DFT results

formula	case	functional	remark	¹¹⁵In NQCC (C_Q) [MHz]	η$_{Q}$
amorphous InGaZnO$_{4}$	In atom (bonded to 5 O; 3.35 Å from the defect) at interstitial H (charge -1; as a hydroxyl; nearest metals Ga at 2.7 Å, In at 2.8 Å, In at 2.8 Å, Zn at 2.9 Å and In at 2.9 Å)	r²SCAN	such values missed their lab check, which had only other elements; a learned potential made the glass; it may ionize in a larger cell; metals trap two of the electrons, and in HSE06 such forms are almost never as stable as charge +1	-238	0.78